rev-vdW-DF2 gives the reaction Al(iPr-amd)Cl2* → AlCl2* + iPr-amd* on Al/Cu-terminated θ-CuAl2(101) (iPr-amd: N,N'-diisopropylacetamidinate) an aluminum-nitrogen distance in the activated complex (bond being broken) of 3.06 Å, a rigid-slab imaginary frequency at the first-order saddle point, given as a positive number of 67 1/cm, a net adsorbate charge at the transition state from Bader analysis of -0.49 e and a ZPE difference between transition state and initial state of -0.02 eV.

DFT (r2SCAN) gives HfN (space group Fm-3m) (in shear on (111) along [11-2], other stresses relaxed) a relative volume change at 1.4% shear strain of 0.0 %, a relative volume change at 3.5% shear strain of 0.1 %, a relative volume change at 7% shear strain of 0.4 %, a relative volume change at 10.5% shear strain of 0.9 %, a relative volume change at 14% shear strain of 1.6 % and a relative volume change at 17.5% shear strain of 2.5 %.

optB88-vdW on rev-vdW-DF2 geometries predicts that an ordered monolayer of the carboxylic acid C9H18O2 (R-COOH → RCOO* + ½ H2, R = octyl) on adsorbate-free Al(111) surface (remark: this kind of calculation missed its lab check) has a most favourable monolayer density in terms of energy per molecule (of 3.63, 4.15 and 4.84) of 4.15 molecules/nm².

hybrid DFT (HSE06) predicts that the N–P complex (N(O)–P(Si)) in zircon (ZrSiO4) (charge -1, spin 1/2, about C1 symmetry, nucleus: Zr with 8 O at 2.20 to 2.32 Å, with the most spin) (remark: this charge is never the stable one) has a net unpaired spin inside the atomic Voronoi polyhedron of 0.721 electrons, an atomic s spin population ρs (PAW sphere) of 0.064 electrons, a site-projected net spin of p character (PAW sphere) of -0.003 electrons, an integrated d spin density inside the atomic PAW sphere of 0.574 electrons and a f-projected spin magnetization within the atom's PAW sphere of 0.001 electrons.